Computed values

We ran rev-vdW-DF2 on the reaction Hf(CpH)(NH2)* → Hf(CpH)* + NH2* on Hf/N-terminated HfN(100) (remark: this method missed its lab check) and found that its ETS − EIS, with the adsorbed reactant as initial state is 1.21 eV.